Calculated properties

[LDA] In2AlAs2Sb (I-4m2), Si substituting for As, 1 in 10 (remark: doubtful: it includes the strain energy of another functional's geometry): substitutional energy = 1.5 eV
[PBEsol] Cu2ZnSnS4 (I-4), Y substituting for Sn, 1 in 4: substitutional energy = -2.8 eV
[r2SCAN] La9Ga4 (I4/m), (101) face, 9.3 Å slab: density of states within about 0.2 eV of the Fermi energy = 1.085 states/eV per atom
[r2SCAN] BaIrSbO6 (P312), (11-20) face, 8.0 Å slab: IP = 5.5 eV
[PBEsol] Ag2GeSbS4 (Pmn21), Te-on-Sb substitution, 1 out of 4: density of states within about 0.4 eV of the Fermi energy = 0.160 states/eV per atom
[r2SCAN+SOC] YSc2In3Se6 (C2/m): calculated maximum gap around the Fermi energy = 0.552 eV, calculated occupied-unoccupied gap = 0.552 eV
[r2SCAN+D3(BJ)-ATM] InGaAl3N5 (Imm2), neutral Ga-on-In antisite defect, 50-atom supercell, referenced to the pure elements: ΔEf = -1.3 eV
[HSE06] Mg2Zn3S4Se (Imm2), (100) face, 7.8 Å slab: calculated lowest direct band-gap energy E_dir = 3.525 eV
[HSE03] HfFeIrGa (F-43m), (110) surface, 6.5 Å film: highest spin moment of any atom = 2.785 μ_B
[PBEsol] SnSe3 (P21/m), (100) face, 11.1 Å slab: surface energy σ = 0.2 J m⁻²
[r2SCAN] PdAu2Zn6 (C2/m), (100) face, 8.3 Å slab: work function Φ = 4.2 eV
[r2SCAN] In3Ga2P2As3 (Cm), (010) face, 6.2 Å slab: electron affinity = 4.6 eV
[r2SCAN] Nb6MoCr (I4/mmm), (100) face, 4.5 Å slab (remark: doubtful: the cells may be in different spin or electronic states, so their differences needn't come from the stated change): work function Φ = 4.4 eV
[r2SCAN+SOC] Sc5IrPt4 (P4/mmm), (101) face, 12.8 Å slab (remark: doubtful): density of states within about 0.2 eV of the Fermi energy = 0.493 states/eV per atom
[r2SCAN] B-Nb2O5, vanadium-on-Nb substitution, 12.5% V substitution: calculated maximum gap around the Fermi energy = 2.608 eV, calculated occupied-unoccupied gap = 2.608 eV [experimental value: undoped Nb2O5 (amorphous): band gap 3.4 eV]
[LDA] TiV2Mn (Immm): density of states within about 0.4 eV of the Fermi energy = 1.048 states/eV per atom
[HSE06] HfTaSi (I4/mmm), (001) face, 7.2 Å slab (remark: doubtful: it includes the strain energy of another functional's geometry): surface energy σ = 2.1 J m⁻²
[PBEsol+DMFT] YMnFeGe2 (I-4m2), (100) face, 5.8 Å slab: maximum dynamically screened moment of a d shell in the paramagnetic state = 3.402 μ_B, highest instantaneous on-site magnetic moment of the d electrons = 3.569 μ_B
[MS0] MgPd6Ag5 (Cmmm), (010) surface, 6.0 Å film: work function Φ = 4.7 eV
[optPBE-vdW] Ga2SSe2 (Cm), (010) face, 5.6 Å slab: electron affinity = 4.3 eV
[SCAN+rVV10] LaAuO (R-3m), (11-20) face, 4.1 Å slab: electron affinity = 2.7 eV
[PET-MAD-S 1.6 (machine-learned potential)] Cs2BaI4 (C2/m): lowest zone-centre optic mode frequency (negative when imaginary) = 31.35 1/cm
[r2SCAN] Cr6GaAs (Pm-3), Hg-on-Ga substitution, 1 out of 4: substitutional energy = 3.1 eV
[PBEsol] LaAu4AgGa2 (R-3m), Pd substituting for Ag, 1 in 4: density of states within about 0.4 eV of the Fermi energy = 0.375 states/eV per atom